compound & symmetry & theory & formation energy [eV/atom] & lab value \\
\hline
InCsSe$_{2}$ & I-4m2 & r²SCAN+rVV10 & -1.11 & - \\
GaMo$_{8}$Hf & R-3m & r²SCAN & -0.06 & - \\
NaClO$_{3}$ & R3m & r²SCAN & -0.68 & NaClO3 (P213): formation enthalpy -359 kJ/mol (298 K) \\
KGeAs & R3m & HSE06+D3 & -0.39 & - \\